Within ωB97M-V/SMD//B3LYP-D4 with no outer waters, aqueous C4H5O5⁻ (singlet, protonated at alcohol O and carboxyl O; ligand, in any protonation state: L-malate) is found to have a HOMO energy of -9.689 eV, a LUMO energy (may be a diffuse state) of 0.960 eV, a continuum solvation energy of -285.2 kJ/mol and a dipole moment (about the center of mass) of 11.01 D.